At the r²SCAN ΔSCF level, an O atom (neighbours Zn at 2.00 Å (which has 4 O), In at 2.12 Å (5 O), In at 2.17 Å (5 O), In at 2.42 Å (6 O); 2.68 Å from the defect) at an O vacancy (charge +2; the missing O was bonded to 2 In and 2 Zn; nearest metals Zn at 2.2 Å, Zn at 2.7 Å, In at 2.8 Å, In at 3.0 Å and Zn at 3.1 Å) in In-Zn-O in the amorphous phase (In:Zn at. ratio 1:2) (remark: not checked against measurements; a learned potential made the glass; without the cell's charged background, about 0.2 eV higher per unit of positive charge) shows a core-electron binding energy shift ΔCEBE of O 1s from the O mean in the defect-free film of -0.06 eV.
At the r²SCAN ΔSCF level, an O atom (neighbours In at 2.09 Å (which has 6 O), In at 2.12 Å (3 O), In at 2.17 Å (6 O); 3.52 Å from the defect) at an O vacancy with one H 2.7 Å away (charge -1; as H on metal; the missing O was bonded to 2 In and 2 Zn; the metals nearest to the vacant site are In at 1.7 Å, Zn at 1.9 Å, In at 2.0 Å, Zn at 2.7 Å and Ga at 3.6 Å) in amorphous In-Ga-Zn oxide (In:Ga:Zn = 5:1:6) (remark: not checked against measurements; a learned potential made the glass; it may ionize in a larger cell; metals trap two of the electrons, and in HSE06 such forms are almost never as stable as charge +1; without the cell's charged background, about 0.2 eV higher per unit of positive charge) shows a core-electron binding energy shift ΔCEBE of O 1s from the O mean in the defect-free film of -1.13 eV.